First-principles data

We ran r2SCAN + SOC on SrPd₃O₄ [#223] (remark: The undoped crystal's own electrons and holes change the coefficient by 10 μV/K or more up to 10²⁰ per cm³ at 300 K, up to 10²¹ at 600 K and up to 10²¹ at 900 K, and the second set's often at heavier doping and lower temperature too. Those values, of which some even have their sign reversed, hang on the overlap, and on giving electrons and holes the same relaxation time. r2SCAN can close a real gap) and found that its intrinsic conductivity normalised by the relaxation time τ at room temperature is 13 ×10¹⁸ per Ω m s, its intrinsic conductivity normalised by the relaxation time τ at 600 K is 24 ×10¹⁸ per Ω m s and its intrinsic conductivity normalised by the relaxation time τ at 900 K is 34 ×10¹⁸ per Ω m s.
We ran r2SCAN on BiGa₂Al(BO₃)₄ [#5] (remark: signs depend on the cell's orientation) and found that its piezoelectric charge constant (d34) is -7.2 pC/N and its piezoelectric charge constant (d36) is 0.4 pC/N.
When ζ-vanadium pentoxide [#12] (evaluated at temperature T = 300 K) is calculated with r2SCAN, the phonon frequency below which 50% of the heat is carried is 67 cm-1 and the phonon frequency below which 90% of the heat is carried is 342 cm-1.
When Ca₄PtO₆ [#167] is calculated with r2SCAN, the rms thermal displacement of Ca atoms parallel to c at 298 K is 0.077 Å, the root-mean-square displacement of calcium perpendicular to the c axis at 298 K is 0.083 Å, the rms thermal displacement of Pt atoms parallel to c at 298 K is 0.052 Å, the root-mean-square displacement of platinum perpendicular to the c axis at 298 K is 0.057 Å, the rms thermal displacement of O atoms parallel to c at 298 K is 0.077 Å and the root-mean-square displacement of oxygen perpendicular to the c axis at 298 K is 0.091 Å.